DFT results

At the optB86b-vdW level, the (10-10) surface of Ag3Te (space group P63/mmc) (10.7 Å film) shows a DOS within ~0.2 eV of E$_{F}$ of 0.110 states/eV per atom.
According to PBEsol, a (11$\bar{2}$0)-oriented rhombohedral V$_{2}$CGe surface (space group R3m, #160) (slab thickness = 7.4 Å) has a DOS within ~0.2 eV of E$_{F}$ of 0.761 states/eV per atom, a spin polarisation near the Fermi level of 14.81 % and a maximum spin magnetic moment on a single atom of 0.481 Bohr magnetons.
According to rVV10, a 2D form of tetragonal V$_{3}$S$_{2}$ (space group I4/mmm, #139) (number of layers: 2) has a DOS within ~0.2 eV of E$_{F}$ of 0.653 states/eV per atom.
According to r²SCAN+rVV10, a (11$\bar{2}$0)-oriented hexagonal ScMoC$_{2}$ surface (space group P6$_{3}$/mmc, #194) (slab thickness = 6.2 Å) has a DOS within ~0.2 eV of E$_{F}$ of 0.538 states/eV per atom.
At the HSE06 level, TaNi4Al5 (space group P4/mmm) shows a DOS within ~0.2 eV of E$_{F}$ of 0.283 states/eV per atom.
At the r2SCAN level, a (100)-oriented tetragonal Nb$_{8}$Co surface (space group I4/mmm, #139) (slab thickness = 4.8 Å) shows a DOS within ~0.2 eV of E$_{F}$ of 0.835 states/eV per atom, a spin polarisation near the Fermi level of 1.26 % and a maximum spin magnetic moment on a single atom of 1.719 Bohr magnetons.
At the r²SCAN+rVV10 level, a (100)-oriented tetragonal LaCoSb$_{2}$ surface (space group P4/nmm, #129) (slab thickness = 10.9 Å) shows a DOS within ~0.2 eV of E$_{F}$ of 0.555 states/eV per atom, a spin polarisation near the Fermi level of -30.78 % and a maximum spin magnetic moment on a single atom of 1.521 Bohr magnetons.
At the PBEsol level, a (110)-cut slab of HfPtNiIn (~9 Å thick) shows a DOS within ~0.2 eV of E$_{F}$ of 0.661 states/eV per atom.
At the HSE06 level, orthorhombic Ta$_{3}$Al (space group Cmcm, #63) shows a DOS within ~0.2 eV of E$_{F}$ of 0.321 states/eV per atom.
According to LDA+U, rhombohedral DyTlSe$_{2}$ (space group R$\bar{3}$m, #166) has a DOS within ~0.2 eV of E$_{F}$ of 1.342 states/eV per atom, an average Fermi velocity of 1.146 10⁵ m/s, a spin polarisation near the Fermi level of -84.48 % and a maximum spin magnetic moment on a single atom of 4.647 Bohr magnetons.
At the v2-sregTM level, a (001)-oriented monoclinic AgInSn$_{3}$ surface (space group C2/m, #12) (slab thickness = 5.8 Å) (remark: doubtful) shows a DOS within ~0.2 eV of E$_{F}$ of 0.407 states/eV per atom.
According to MS-PBEl, a (001)-oriented tetragonal TiPd$_{8}$ surface (space group I4/mmm, #139) (slab thickness = 3.9 Å) (remark: doubtful) has a DOS within ~0.2 eV of E$_{F}$ of 1.001 states/eV per atom.
According to rev-vdW-DF2, a (10$\bar{1}$0)-cut slab of Ti$_{4}$Nb$_{3}$Pt$_{2}$ (thickness t ≈ 8 Å (ordered-cell indices), Au substitution at the outermost Pt sites) has a DOS within ~0.2 eV of E$_{F}$ of 1.111 states/eV per atom.
According to LDA, a (101)-oriented tetragonal La$_{4}$Sc surface (space group I4/mmm, #139) (slab thickness = 3.6 Å) has a DOS within ~0.2 eV of E$_{F}$ of 3.352 states/eV per atom.
According to BEEF-vdW, a (010)-oriented monoclinic Ca$_{2}$AgGaN surface (space group P2$_{1}$/m, #11) (slab thickness = 5.4 Å) has a DOS within ~0.2 eV of E$_{F}$ of 0.438 states/eV per atom.
At the r2SCAN level, Ta2Co2Al (space group P4/mbm) shows a DOS within ~0.2 eV of E$_{F}$ of 0.574 states/eV per atom.
According to MS-PBEl, a (10$\bar{1}$1)-oriented 4H-Ag surface (space group P6$_{3}$/mmc, #194) (slab thickness = 9.0 Å) has a DOS within ~0.2 eV of E$_{F}$ of 0.303 states/eV per atom.
At the r2SCAN level, a (100)-oriented tetragonal Hf$_{2}$RuGe$_{2}$ surface (space group P4/mbm, #127) (slab thickness = 12.8 Å) shows a DOS within ~0.2 eV of E$_{F}$ of 0.531 states/eV per atom.
According to MS0, a (11$\bar{2}$0)-oriented hexagonal SrPt$_{2}$Si surface (space group P6$_{2}$22, #180) (slab thickness = 4.1 Å) has a DOS within ~0.2 eV of E$_{F}$ of 0.349 states/eV per atom.
At the r2SCAN level, a (110)-oriented tetragonal Ti$_{3}$TaIn$_{2}$ surface (space group P4/mmm, #123) (slab thickness = 7.0 Å) shows a DOS within ~0.2 eV of E$_{F}$ of 1.285 states/eV per atom.
According to HSE06, a (101)-cut slab of ScAgAs$_{2}$ (thickness t ≈ 11 Å (ordered-cell indices), Pd substitution at the outermost Ag sites) has a DOS within ~0.2 eV of E$_{F}$ of 0.350 states/eV per atom.
At the BLYP level, a (010)-oriented monoclinic ScAu$_{5}$ surface (space group C2/m, #12) (slab thickness = 8.1 Å) shows a DOS within ~0.2 eV of E$_{F}$ of 0.510 states/eV per atom.
At the PBEsol level, orthorhombic LaO$_{3}$ (space group Cmcm, #63) shows a DOS within ~0.2 eV of E$_{F}$ of 0.172 states/eV per atom.
According to v2-sregTM, a (100)-oriented orthorhombic CuSbSe surface (space group Pmn2$_{1}$, #31) (slab thickness = 9.6 Å) has a DOS within ~0.2 eV of E$_{F}$ of 0.371 states/eV per atom.